p(2×1)-O/Mo(110) (0.5 ML, threefold hollow), N atom (bonded to 2 C and Zr, and to Mo of the surface) of intact adsorbed Zr(NMe2)4, coverage 0.89 per nm²
functional: PBEsol ΔSCF on r²SCAN+rVV10 geometries
remark: its lab check passed, but had no case like this; partly dissociated, with a bond stretched by over 18%
N 1s binding energy (referenced to the Fermi level, calibrated to one measured line): 398.33 eV

amorphous In-Ga-Zn oxide (In:Ga:Zn = 3:1:2), O atom (bonded to 3 In and 1 Ga; 3.26 Å from the defect) at an O vacancy holding one H (charge +1; as H on metal; the missing O was bonded to 2 In, 1 Ga and 1 Zn; nearest metals In at 2.0 Å, In at 2.2 Å, Ga at 2.3 Å, Zn at 2.9 Å and Ga at 3.3 Å)
functional: DFT-r2SCAN
remark: not checked against measurements; a learned potential made the glass; without the cell's charged background, about 0.2 eV higher per unit of positive charge; with the core hole its sign may differ
initial-state contribution to the O 1s binding energy shift from the average over O atoms in the defect-free film: 0.34 eV
initial-state O 1s core-level binding energy shift relative to the same atom in the defect-free structure: -0.05 eV

gaseous GeH2(C2H4), name: (ethylene)dihydridogermanium
functional: PBE0-D3(BJ)//ωB97X-D3(BJ)
remark: not checked against measurements
vertical ionization potential: 8.33 eV
adiabatic ionisation potential (AIP): 7.73 eV
EA (adiabatic, to the rearranged anion): 0.50 eV
vertical detachment energy of the rearranged anion: 1.27 eV

rutile SnO2 (space group P42/mnm), N on O's site next to Ta on Sn's site, charge 0
functional: DFT-r2SCAN
remark: such values missed their lab check
initial-state O 1s core-level shift ΔEB with respect to the perfect crystal for the atom at 2.1 Å from the defect centre: 0.07 eV
initial-state contribution to the O 1s XPS binding-energy shift from the pristine crystal, averaged over 2 atoms 2.3 Å from the defect centre: 0.10 eV
initial-state O 1s core-level shift ΔEB with respect to the perfect crystal for the atom at 2.4 Å from the defect centre: 0.19 eV
initial-state ΔEB(O 1s), defective minus perfect crystal, for a single atom 3.1 Å from the defect centre (lower signed value of 2 site types there): -0.24 eV
O 1s BE(defective) − BE(pristine), initial state only, 2-atom mean for the higher-valued of 2 kinds of site at 3.1 Å from the defect centre: -0.12 eV
initial-state contribution to the O 1s XPS binding-energy shift from the pristine crystal, averaged over 2 atoms 3.2 Å from the defect centre: 0.03 eV

AlNi (space group Pm3̄m, cubic), Pt_Ni center
functional: RPBE on r²SCAN geometries
remark: not checked against measurements
solution energy of Pt relative to bulk Pt and bulk Ni: -0.53 eV

fragmentation of adsorbed MoF₆ into adsorbed MoF₅ and one fluorine adatom on the Si-terminated (112) face of tetragonal MoSi₂ with silicon predeposited at an areal density of 16.9 atoms/nm², 1.24 nm² cell
functional: harmonic transition-state theory on r²SCAN+rVV10//rev-vdW-DF2
remark: the same calculation in rev-vdW-DF2 missed its lab check on clean surfaces' barriers; the layer rearranges into a lower form than its reference; the layer has a lower arrangement that the search missed; the surface itself rearranges; counts from the reactant's rearranged layer; only an estimate, as no saddle converged; further bonds break past the saddle
200 °C forward rate constant, log10(k/s⁻¹): 12.5
300 °C forward rate constant, log10(k/s⁻¹): 12.6
400 °C forward rate constant, log10(k/s⁻¹): 12.7

wurtzite Al0.67Sc0.33N with Ga on 16.7% of the cation sites, (0001) film at 0% biaxial strain, one quasi-random Al24Sc16Ga8N48 cell, single domain
functional: DFT (LDA)
remark: the same calculation in r2SCAN+rVV10 missed its lab check
d33,f along the film normal: 12.97 pm/V

bare Cu(111), full inhibitor layer of 1-hexene (bound by BuCHCH2 → C6H11* + ½ H2), 1.48 nm² cell, 2.7 molecules per nm²
functional: r²SCAN+rVV10
remark: the full layer is unfavourable at 200 °C and 100 Pa
work function (WF): 3.57 eV

amorphous InGaZnO₄ (a-InGaZnO₄), Ga atom (bonded to 4 O; 3.51 Å from the defect) at an O vacancy (charge +2; the missing O was bonded to 2 In and 1 Zn; nearest metals In at 1.9 Å, In at 2.3 Å, Zn at 2.4 Å, Ga at 3.4 Å and Ga at 3.5 Å)
functional: LAK on r²SCAN geometries
remark: such values missed their lab check; a learned potential made the glass; includes a lasting rearrangement of the glass; the sign means little, as η is near 1
⁷¹Ga quadrupole coupling constant (C_Q): -13.2 MHz

α-cristobalite SiO₂(101) slab terminated by 4.9 single Si–OH groups per nm² of surface, etch step (*O)2HfF2 + HF(g) + H2O(g) → (*O)HfF3 + *OH + H2O(g) (HF breaking the Hf-O back bond, with H2O as the proton's relay; once the site has reacted with 1 HF; Hf in place of the reacting Si atom; the site also has a dative bond to *OH), 1.63 nm² cell
functional: r²SCAN+rVV10
remark: not checked against measurements
combined adsorption energy E_ads of both molecules in the pre-reaction complex (negative if favourable): -1.71 eV
overall reaction energy (isolated reactants to isolated products): -0.65 eV
reaction energy before product desorption (relative to isolated reactants): -1.20 eV
energy required to desorb the volatile reaction product: 0.55 eV

perovskite cell of 8 SrTiO₃ units with co-substitution of 1 Ti by Ga and 1 O by F, lowest arrangement found, stress-free, space group Pm
functional: DFT-PBEsol
remark: not checked against measurements; its symmetry isn't settled
lowest optical phonon frequency ω(Γ) for the 40-atom cell with no LO-TO correction: 22 cm-1
maximum optical phonon frequency at Γ (40-atom cell, LO–TO splitting neglected): 823 cm-1

fourth intermediate in the aqueous cleavage of the Si-N bond of Si(NH2)3-N(SiH3)2 (a cluster model of silicon nitride) by water (helped by H3PO4), 3 further explicit waters, etchant at 1 mol/L, associative path; at this point: adduct
functional: ωB97M-V/SMD//B3LYP-D4
Wiberg bond order between the central Si and the leaving N: 0.62
charge of the central Si in Knizia's intrinsic atomic orbital scheme: 1.71 e
IAO atomic charge on the departing N atom: -1.32 e

a-In–Ga–Zn–O with cation ratio In:Ga:Zn = 1:1:4, O atom (bonded to 1 In, 1 Ga and 2 Zn; 2.89 Å from the defect) at an O vacancy (charge +2; the missing O was bonded to 1 In, 1 Ga and 1 Zn; nearest metals In at 2.3 Å, Zn at 2.5 Å, Ga at 2.7 Å, In at 3.4 Å and In at 3.5 Å)
functional: DFT-r2SCAN
remark: such values missed their lab check; a learned potential made the glass; the sign means little, as η is near 1
oxygen-17 quadrupolar coupling C_Q: 2.86 MHz
EFG asymmetry parameter η: 0.94

4H-SiC (space group P63mc), Zn on Si's site, 4H polytype, hexagonal (h) Si site, neutral, 2 unpaired electrons, 1e20 defects/cm³
functional: PBEsol (partly with r²SCAN force constants) + T-matrix and Boltzmann transport
remark: the same calculation in r2SCAN missed its lab check; leaves out scattering by the defect's spin or reorientation; rough, as its electronic state depends on the k-points; sensitive to a small gap between the defect's levels
⟨τph-def⁻¹⟩ at 2 THz: 0.63 ns⁻¹
⟨τph-def⁻¹⟩ at 3 THz: 4.9 ns⁻¹
⟨τph-def⁻¹⟩ at 4 THz: 61 ns⁻¹
⟨τph-def⁻¹⟩ at 6 THz: 130 ns⁻¹
⟨τph-def⁻¹⟩ at 8 THz: 97 ns⁻¹
⟨τph-def⁻¹⟩ at 12 THz: 140 ns⁻¹

bare α-Al2O3(0001), reaction AlCl3* + TMEDA(g) → AlCl3(TMEDA)* (TMEDA = tetramethylethylenediamine) at a top Al atom (originally bonded to 3 O), 1.37 nm² cell
functional: rev-vdW-DF2//r²SCAN+rVV10
remark: not checked against measurements; a state may be metastable
reaction energy of the ligand's uptake: 1.44 eV

pair of neutral H and Mo atoms in vacuum, lowest electronic state found, relative to the separate atoms
functional: scalar-relativistic ωB97M-V
remark: not checked against measurements
potential energy of interaction with the atoms 0.25 Å apart: 557.2 eV
potential energy of interaction with the atoms 0.3 Å apart: 386.4 eV
potential energy of interaction with the atoms 0.35 Å apart: 278.1 eV
potential energy of interaction with the atoms 0.4 Å apart: 203.5 eV
potential energy of interaction with the atoms 0.45 Å apart: 150.2 eV
potential energy of interaction with the atoms 0.5 Å apart: 111.6 eV

thermal ALD of Ni2Si on Ni-terminated δ-Ni2Si(100) (axes b < a < c) from Ni(iPr-amd)2, then SiH2I2, doses: 10 Pa for 2 s then 100 Pa for 10 s, with 5 s purges, iPr-amd: N,N'-diisopropylacetamidinate
functional: a mean-field microkinetic model on rev-vdW-DF2 (worse than guessing on published processes)
remark: this model missed its lab check; growth from the precursor alone may be false; the model has no sink for the precursor's carbon, so any that stays limits growth; some by-products' volatility is assumed; saturation is unsure, as dense layers rebuild the surface; by-products leave only because the model's crowding weakens their binding; unlimited, CVD-like growth from an endless supply of gas, off the film's composition, with solid C favoured; the precursor alone deposits more if its residues can form a compound
net growth per cycle (GPC) of Ni at 400 °C: 680 atoms/nm²
net growth per cycle (GPC) of Si at 400 °C: 1400 atoms/nm²

gas-phase reaction SiMe3(CH2Ph) → SiMe3 + CH2Ph
functional: a collision-limit estimate on PBE0-D3(BJ)
remark: not checked against measurements
upper bound on log10(k∞/s⁻¹) at 200 °C: -15.6
upper bound on log10(k∞/s⁻¹) at 300 °C: -9.4
upper bound on log10(k∞/s⁻¹) at 400 °C: -5.0

initially unpassivated ruthenium (101̄0) surface with oxygen adsorbed to an areal density of 2.2 atoms/nm², reaction O(g) → O(surface), 0.92 nm² cell
functional: RPBE//r²SCAN+rVV10
remark: r2SCAN+rVV10 missed its lab check; r2SCAN+rVV10's magnetism here may be an artefact
mean energy of reaction for building up this coverage from zero: -5.30 eV

AlN(0001) surface with three quarters of its outermost Al atoms capped by OH and the remainder by H₂O, etch step *Al + *OH + HF(g) + HF(g) → *Al-F + HF(g) + H2O(g) (HF turning OH into H2O, with a second HF as the proton's relay), 1.00 nm² cell
functional: r²SCAN+rVV10
remark: other bonds change too; the polar slab has an unscreened field; the surface is metastable, as it has a lower form
change in outward dipole moment per cell after the reaction step and removal of any gaseous product, relative to the surface before the step: -0.07 e Å

BN (space group P6₃/mmc, hexagonal), layered hexagonal structure, in tension along [0001], other stresses relaxed
functional: r²SCAN+rVV10
smallest boron–nitrogen separation at maximum stress between atoms that were neighbours at zero strain: 1.44 Å
maximum B–N bond length at peak stress (bonds as defined in the unstrained crystal): 1.44 Å

OH-terminated a-Ta₂O₅ with 6.3 HF/nm² adsorbed (rearranged structure), 1.27 nm² cell
functional: r²SCAN+rVV10
remark: a rebuilt layer, which a real surface needn't reach; from a provisional projection; one patch of a glass that a learned potential made
⟨ICOHP⟩ of intact O–Ta back bonds, before modification, surface O sites taking up 1 added H: -6.81 eV
bond-averaged ICOHP for intact back bonds from surface O with 1 added H to neighboring Ta, after modification: -4.21 eV

Ti-site co-substituted SrTiO₃ perovskite (1 In + 1 Ta, 4-f.u. cell), lowest arrangement found, stress-free, space group P1, pseudocubic axes a ≤ b ≤ c
functional: r²SCAN+rVV10
remark: not checked against measurements
a-axis length: 3.967 Å
unit cell parameter b: 3.974 Å
lattice parameter c: 3.995 Å
cell volume divided by the number of formula units: 62.98 Å3
average cation–anion–cation bond angle between linked octahedra: 165.0 deg
max(abs(α − 90°), abs(β − 90°), abs(γ − 90°)): 0.2 deg

the gas-phase reaction MoF6 + SiH3NHSiH3 → Mo(N(SiH3)2)F5 + HF, second reactant: a molecular model of an imide bridge; surface modeled: silicon nitride
functional: ωB97X-D3(BJ)
Mo–F interatomic distance for the bond that reacts in the first reactant: 1.82 Å
Mo–F Mayer bond order in the first reactant (reacting bond): 0.97
Mo Hirshfeld charge (first reactant): 1.15 e
length of the reacting H–N bond in the second reactant: 1.01 Å
Mayer bond order of the second reactant's reacting hydrogen–nitrogen bond: 0.91